With DFT-r2SCAN, we obtain for La12Ga6C (space group R-3) a magnetisation μ_0M of 0.023 T and a spin polarization at the Fermi level of 14 %.

Calculations on C40 HfSn2 with DFT-r2SCAN yield an ε_1 at 633 nm of -0.27 and a dielectric loss factor ε″ at 633 nm wavelength of 26.

With DFT-r2SCAN, we obtain for Ba4Ag2Zn (space group I4/mmm) an ε_1 at 633 nm of -0.77 and a dielectric loss factor ε″ at 633 nm wavelength of 4.8.

With DFT-r2SCAN, we obtain for Nb2Fe3Si (space group P63/mmc) a Bader volume averaged over Nb sites of 14.3 Å³, a Bader volume averaged over Fe sites of 12.3 Å³ and a Bader volume averaged over Si sites of 14.7 Å³.

Calculations on La6MgGe2 (space group Immm) with DFT-r2SCAN yield an E_f of -0.5 eV atom⁻¹.

Calculations on Zr8In (space group I4/mmm) with DFT-r2SCAN yield an unscreened free-carrier plasma energy ħω_p of 2.82 eV, an unscreened plasma energy (minimum over polarisation directions) of 2.66 eV, an energy of the lowest plasmon mode of 15.96 eV, a plasmonic quality factor −ε_1/ε_2 at 633 nm of 0.26, a solar absorptance of an opaque sample of 37 % and a visible light transmittance of a 10 nm film of 24 %.

With DFT-HSE06, we obtain for Ra2BiAmO6 (space group C2/m) a calculated smallest direct band-gap energy E_g,dir of 1.47 eV.

Calculations on RhPd (space group R-3m) with DFT-r2SCAN yield a Bader volume averaged over Rh sites of 14.0 Å³ and a Bader volume averaged over Pd sites of 14.6 Å³.